We ran r2SCAN-D4//ωB97X-D3(BJ) on the gas-phase dissociative electron attachment e⁻ + ZrMeF → ZrF + CH3⁻ (remark: not checked against measurements; a ground state's spin is unsure) and found that its thermochemical onset at 0 K is 3.10 eV.
We ran optB88-vdW//r2SCAN+rVV10 on the reaction C5H13O2Si* → C3H7* + C2H6O2Si* at a full inhibitor layer of trimethoxy(propyl)silane (bound by Si(nPr)(OMe)3 → SiC5H13O2* + CH2O* + ½ H2; 2.0 per nm²) on bare W(110) (1.48 nm² cell) (remark: r2SCAN+rVV10 missed its lab check on layers' densities and losses; an unconfirmed saddle) and found that its energy barrier is 1.33 eV.
We ran ωB97M-V//ωB97X-D3(BJ) on the breakup of the free negative ion TiF(OH)⁻ into Ti(OH)⁻ and F fragments (remark: not checked against measurements) and found that its energy of dissociation at 0 K is 6.53 eV.
We ran optB88-vdW//rev-vdW-DF2 on adsorbed CH3NH2 on Al/Ir-terminated IrAl(110) (remark: the same calculation in rev-vdW-DF2 missed its lab check) and found that its E_ads (negative if bound) is -1.11 eV and its formation energy (gas-phase references: CH4, NH3, H2) is -0.08 eV.
We ran optB88-vdW//rev-vdW-DF2 on adsorbed COOH on Co/Si-terminated CoSi2(110) (remark: the same calculation in rev-vdW-DF2 missed its lab check) and found that its formation energy (gas-phase references: H2O, CH4, H2) is 1.04 eV.
When polar orthorhombic (Pca21) Hf0.5Zr0.5O2 with Ce on 12.5% of the cation sites ((111) film at 0% biaxial strain, one quasi-random Hf14Zr14Ce4O64 cell) is calculated with r2SCAN+rVV10, the mean Ce charge state from Bader partitioning, positive for electron loss is 2.41 e, the mean Hf charge state from Bader partitioning, positive for electron loss is 2.73 e, the mean Zr charge state from Bader partitioning, positive for electron loss is 2.69 e and the mean O charge state from Bader partitioning, positive for electron loss is -1.34 e.
When the reaction Mo((CH3)3CN)2(N(CH3)2)2(g) + 2 SiH4(g) → MoSi2(s) + 2 CH3C(CH2)CH3(g) + 2 CH3NCH2(g) + 6 H2(g) + N2(g) is calculated with optB88-vdW//rev-vdW-DF2 (remark: this method missed its lab check, putting depositions too far uphill), the ΔE_rxn (electronic) is 2.68 eV, the reaction Gibbs energy at 200 °C with all gaseous species at partial pressures of 1 bar is -3.31 eV, the reaction Gibbs energy at 300 °C with all gaseous species at partial pressures of 1 bar is -4.37 eV and the reaction Gibbs energy at 400 °C with all gaseous species at partial pressures of 1 bar is -5.45 eV.
When the gas-phase dissociative ionization e⁻ + ZnHMe → ZnH + CH3⁺ + 2 e⁻ is calculated with B2GP-PLYP-D3(BJ)//ωB97X-D3(BJ) (remark: not checked against measurements), the thermochemical onset at 0 K is 12.84 eV.